| Formula | Space group | System | Method | Remark | Result |
|---|---|---|---|---|---|
| otherwise H-covered Si(001)-2×1 | - | band of the bend of SiH bonded to Cl and two Si (the higher in wavenumber of 2 such; one mode per cell) at the reacting site before the step Cl* + H* → HCl(g) (with one atom from each of two neighbouring top atoms that aren't dimerised (SiH-Cl and GeH-H); each site atom also has an outer H), 2.4 nm² cell | r²SCAN+rVV10 | - | band position (harmonic approximation) 772 cm-1; harmonic frequency with H replaced by D 563 cm-1 |
| alpha-cristobalite SiO2 (101) surface carrying 4.9 × 10¹⁴ single silanols/cm² | - | band of the umbrella of CH3 bonded to N (mixed with the antisymmetric deformation of CH3 bonded to Si; 2 modes per cell) at the reacting site after the step O-H* + SiMe2(NMe2)2 → O-SiMe2(NMe2)* + HNMe2, 1.6 nm² per periodic cell | r²SCAN+rVV10 | such values missed their lab check in r2SCAN+rVV10; the product may have lower forms | intensity-weighted band centre (harmonic) 1454 cm-1; harmonic frequency with H replaced by D 1104 cm-1 |
| β-Si3N4(0001) with 6.0 NH2 and 6.0 NH per nm² | - | band of the symmetric N-H stretch of weakly hydrogen-bonded NH2 bonded to Si (3 modes per cell) at the reacting site before the step N-H* + HfCp(NMe2)3 → N-Hf(C5H5)(NMe2)2* + HNMe2, 1.5 nm² cell | DFT (PBEsol) | such values missed their lab check in r2SCAN+rVV10 | intensity-weighted band centre (harmonic) 3366 cm-1 |
| hydroxylated (0001) surface of α-Al2O3 at a bridging OH coverage of 15.3 nm⁻² | - | band of the bend of OH bonded to two Al (the 4th highest in wavenumber of 4 such; 3 modes per cell) at the reacting site after the step O-H* + Hf(MeCp)2Me(OMe) → O-Hf(MeCp)2(OMe)* + CH4, 1.4 nm² per periodic cell | r²SCAN+rVV10 | such values missed their lab check in r2SCAN+rVV10; the product may have lower forms; less sure, as it couples to atoms that were held | intensity-weighted band centre (harmonic) 629 cm-1 |
| hydroxylated (-111) surface of monoclinic HfO2 with 2.3 terminal OH/nm² and 2.3 bridging OH/nm² | - | band of the O-H stretch of hydrogen-bonded OH bonded to two Hf (the higher in wavenumber of 2 such; one mode per cell) at the reacting site after the step O-H* + MoO2Cl2 → O-MoO2Cl* + HCl, 1.3 nm² per periodic cell | DFT (PBEsol) | such values missed their lab check in r2SCAN+rVV10; the product may have lower forms | band position (harmonic approximation) 3495 cm-1 |
| HfZrO4 | Pc | hydrogen–fluorine defect pair (H_i–F_O), polar orthorhombic phase, Hf and Zr in alternate (001) planes, charge -2, at a 3-fold site of O, C1 symmetry, local vibrational mode: the highest of 3 | HSE06 at r²SCAN's lattice | - | vibrational wavenumber in the harmonic approximation using a cell with 96 sites and a single k point 1713 cm-1 |
| gaseous MoFCl | - | name: chlorofluoromolybdenum | ωB97X-D3(BJ) | - | harmonic frequency ω_1 (of 3 modes, lowest first) 106 cm-1; harmonic frequency ω_2 (of 3 modes, lowest first) 404 cm-1; harmonic frequency ω_3 (of 3 modes, lowest first) 655 cm-1 |
| β-Ga2O3 | C2/m | Si on Ga's site next to interstitial H, charge 0, at a 4-fold site of Ga, C1 symmetry, local vibrational mode: the 3rd highest of 5, a bend or wag of H across its bonds to Si and Ga | RPBE at r²SCAN's lattice | - | harmonic wavenumber ν̃ 1152 cm-1 |
| gaseous RhHCl⁻ | - | triplet, anion of: chlorohydridorhodium | ωB97X-D3(BJ) | - | harmonic frequency ω_1 (of 4 modes, lowest first) 255 cm-1; harmonic frequency ω_2 (of 4 modes, lowest first) 259 cm-1; harmonic frequency ω_3 (of 4 modes, lowest first) 267 cm-1; harmonic frequency ω_4 (of 4 modes, lowest first) 1697 cm-1 |
| gaseous IrS2⁺ | - | singlet, rearranged, cation of: iridium disulfide | ωB97X-D3(BJ) | a ground state's spin is unsure | harmonic frequency ω_1 (of 3 modes, lowest first) 276 cm-1; harmonic frequency ω_2 (of 3 modes, lowest first) 313 cm-1; harmonic frequency ω_3 (of 3 modes, lowest first) 658 cm-1 |
| 4H-SiC | P63mc | vanadium (V, which isn't a vacancy) on Si's site next to interstitial H, 4H polytype, charge 0, Cs symmetry, local vibrational mode: the 2nd highest of 3, a bend or wag of H across its bond to C | HSE06 at r²SCAN's lattice | - | harmonic wavenumber ν̃ 1348 cm-1 |
| gaseous TaClBr⁻ | - | triplet, anion of: bromochlorotantalum | ωB97X-D3(BJ) | a ground state's spin is unsure | harmonic frequency ω_1 (of 4 modes, lowest first) 52 cm-1; harmonic frequency ω_2 (of 4 modes, lowest first) 52 cm-1; harmonic frequency ω_3 (of 4 modes, lowest first) 221 cm-1; harmonic frequency ω_4 (of 4 modes, lowest first) 334 cm-1 |